* bare MgO (100) substrate, surface Mg atom (bonded to 5 O, and to Cl of the adsorbate; 0.1 Å above the adsorbate-free surface's top heavy atom) beside the adsorbed product of the step TiCl4 → TiCl3* + Cl*, coverage 0.71 per nm²: r2SCAN ΔSCF on r2SCAN+rVV10 geometries (remark: its lab check passed, but had no case like this; its calibration, in a metal, may not carry over; the product may have lower forms) Mg 2p3/2 core-level binding energy (CLBE, from the surface's pre-adsorption vacuum level, aligned to one measured peak) 53.94 eV